Computed values

crystal; space group; system; theory; remark; result; expt.
Sn2STe; R-3m; -; r²SCAN+rVV10; -; average volume per atom 27.7 Å³/atom; -
ordered SrLaSb0.75As0.25; #38; -; PBEsol; -; average volume per atom 32.4 Å³/atom; -
F4O2TeTl2; #87; -; LDA; doubtful: it includes the strain energy of another functional's geometry; formation energy from the elements -1.74 eV per atom; -
CS14; #166; P = 0.5 GPa; TASK; -; directionally averaged hole effective mass (harmonic mean) 2.162 mₑ; -
MnO3Zr; #161; -; LDA+U; -; max. atomic spin moment ms 4.074 μB; -
Cd2S2Se3TeZn4; #8; +2% strain applied along the [001] axis; HSE06; -; "lattice parameter a 21.47 angstrom; lattice parameter b 4.097 angstrom; lattice parameter c 7.289 angstrom; calculated density 5.059 g/cm^3; average nearest-neighbor distance 2.451 angstrom; shortest Se–neighbor distance in the first coordination shell 2.458 angstrom"; -
SiW; #198; -; MS2; doubtful: it includes the strain energy of another functional's geometry; formation energy from the elements -0.09 eV per atom; -
Cu3Bi; I4/mmm; -; r2SCAN; -; "calculated density 10.58 g/cm^3; average nearest-neighbor distance 2.809 angstrom; lattice parameter a 3.976 angstrom; lattice parameter c 7.935 angstrom; average Cu-site bond length (12 nearest neighbors) 2.810 angstrom"; -
SnGeIn2O5; P3m1; -; HSE06; -; "computed direct band gap 1.208 eV; median optical transition energy 4.630 eV"; -
Cu2MgS4Si; #121; -; PBEsol; -; "lattice parameter a 5.376 angstrom; lattice parameter c 10.12 angstrom; calculated density 3.495 g/cm^3; average nearest-neighbor distance 2.218 angstrom"; Cu2MgS4Si (orthorhombic, Pmn21): density = 3.392 g/cm³ (from X-ray cell)
H2La2STe; #164; -; WC; -; directionally averaged hole effective mass (harmonic mean) 0.660 mₑ; -
Ta3Co2Mo4; P-3m1; -; EAM (force field); -; incompressibility 193 GPa; -
Al2Ba3In4; #12; P = 6 GPa; HSE06; -; computed energy band gap 0.00 eV; -
MnPt12Ti3; #229; -; PBEsol; -; "near-Fermi-level density of states (DOS, window half-width ≈ 0.4 eV) 0.496 states/eV per atom; DOS spin polarization near EF 12.71 %; VRH shear modulus G 117.9 GPa; VRH-averaged elastic modulus E 307.4 GPa; c11 371.8 GPa; c12 205.2 GPa"; -
Cr2Mo3; #123; +1.2% strain applied along the [001] axis; LAK; -; near-Fermi-level density of states (DOS, window half-width ≈ 0.2 eV) 0.512 states/eV per atom; -
hexagonal Al4C4Si; -; P = 1.5 GPa; HSE06; -; CBM effective mass 0.32 mₑ; -
ordered Ba0.5Sr0.5Sn2; #10; -; HSE06; -; near-Fermi-level density of states (DOS, window half-width ≈ 0.2 eV) 0.048 states/eV per atom; -
Ir7Fe2; P-31m; -; PBEsol; not the ground state; "calculated density 20.00 g/cm^3; average nearest-neighbor distance 2.617 angstrom; lattice parameter a 4.638 angstrom; lattice parameter c 6.495 angstrom; average Fe-site bond length (12 nearest neighbors) 2.647 angstrom"; -
CuFePb; #129; -; PBEsol; -; incompressibility 95 GPa; -
ordered Ga0.2Al0.8P0.2As0.8; #44; -; PET-OMAD-S (machine-learned potential); -; "VRH shear modulus G 36.91 GPa; VRH-averaged elastic modulus E 93.99 GPa; νH 0.273; empirically estimated Vickers hardness 5.573 GPa; longitudinal wave velocity of the polycrystalline aggregate 5.595 km/s; vt (polycrystal) 3.125 km/s"; -
CaCoGe2Ni; #131; -; r2SCAN; -; net magnetization 0.22 μ_B/atom; -
BiBrCa4Te2; #3; -; r2SCAN; -; average volume per atom 32.4 Å³/atom; -
FeGa2; P4/mmm; -; MACE-MPA-0 (machine-learned potential); "not the ground state; without LO-TO splitting"; highest Γ-point phonon frequency 293 1/cm; -
Ca7In3O2; #65; -; r2SCAN; -; "lattice parameter a 4.814 angstrom; lattice parameter b 23.93 angstrom; lattice parameter c 4.938 angstrom; calculated density 3.836 g/cm^3; average nearest-neighbor distance 2.610 angstrom"; -